Calculated properties

Compound; Symmetry; Case; Functional; Remark; Energy of formation [eV]
Sc₂GaAl₂N₅; Imm2, No. 44; neutral aluminum vacancy defect (site 2 of 2), 50-atom supercell, elemental reference states; PBEsol; -; 9.05
Mn₂RuZnN; P4/mmm, No. 123; neutral nitrogen vacancy defect, 40-atom supercell, elemental reference states; HSE06; doubtful: it includes the strain energy of another functional's geometry; 0.14
Sc₂Co₃Pt; P6₃/mmc, No. 194; neutral scandium vacancy defect, 36-atom supercell, elemental reference states; HSE06; doubtful: it includes the strain energy of another functional's geometry; 2.47
Sc₂AuGa₃; P3m1, No. 156; neutral native scandium interstitial, 36-atom supercell, elemental reference states; HSE06; doubtful: it includes the strain energy of another functional's geometry; 2.49
HfPdNiAl; P-6m2, No. 187; neutral antisite nickel on the hafnium sublattice (14-fold site), 32-atom supercell, elemental reference states; LDA; doubtful: it includes the strain energy of another functional's geometry; 2.90
TlAsTe₂; R3m, No. 160; neutral tellurium vacancy defect (site 2 of 2), 28-atom supercell, elemental reference states; WC; doubtful: it includes the strain energy of another functional's geometry; 1.83
Ti₂CoAl₂; I4mm, No. 107; neutral aluminum vacancy defect (12-fold site), 25-atom supercell, elemental reference states; r2SCAN; -; 3.08
Sr2MgAu3Al4; P-4m2; neutral Al vacancy (site 2 of 3), 30-atom cell, from the pure elements; PET-OMAD-S (machine-learned potential); -; 1.70
MgAl₂Se₄; I-4, No. 82; neutral selenium vacancy defect, 56-atom supercell, elemental reference states; HSE06; doubtful: it includes the strain energy of another functional's geometry; 3.60
GaBPSb; P3m1, No. 156; neutral antimony vacancy defect, 36-atom supercell, elemental reference states; LDA; doubtful: it includes the strain energy of another functional's geometry; 4.11
Mg2Ga3AlO8; C2/m; neutral O vacancy (next to 1 Al, 2 Ga and 1 Mg), 28-atom cell, from the pure elements; r2SCAN+rVV10; -; 5.67
Sr₂MgPoO₆; C2/m, No. 12; neutral antisite polonium on the strontium sublattice, 30-atom supercell, elemental reference states; r2SCAN; -; 5.51